SrCa3Pt2Pd [R3m], R3m site ordering, fraction of unlike pairs = 25%
functional: DFT-PBEsol
mean atomic volume: 24 Å3/atom

ErOs2 [Fd-3m]
functional: DFT-HSE06
net spin moment: 0.9 μB/atom
experiment: ErOs2 (MgZn2 type, P63/mmc): saturation moment per atom 1.8 μB (0 K)

Li3Cu7 [C2/m], at the lattice parameters of Au3Cu7
functional: DFT-r2SCAN
density of states within about 0.2 eV of the Fermi energy: 0.313 states/eV per atom

In5SiS4 [I4/m]
functional: DFT-r2SCAN
density of states within about 0.2 eV of the Fermi energy: 0.220 states/eV per atom